First-principles data

At the r2SCAN level, Cu5Ge (R32) shows an a-axis lattice constant of 4.460 Å and a c-axis lattice parameter of 12.58 Å.